DFT results

## tetragonal carbon dioxide(101) slab (No. 136), terminated by O over C, from the bulk band edges
r2SCAN+rVV10 results
E_vac − E_CBM: 1.8 eV

## orthorhombic barium nickel fluoride(010) slab (No. 36), terminated by F over F and Ba, from the bulk band edges
r2SCAN+U results
E_vac − E_CBM: 2.6 eV

## C4H8K2N4NiO10 (P21/c), (11-1) surface, ending in O (out of CHON) over half a plane of C2O2, H2O2, KHO2N, C, CHN (out of CHON) and KHO, from the bulk band edges
DFT-HSE06 results
E_vac − E_CBM: 2.0 eV

## In7Te10 (R32), (10-11) surface, ending in InTe1.5 (out of In2Te2) over Te, from the bulk band edges
r2SCAN+rVV10 results
E_vac − E_CBM: 4.1 eV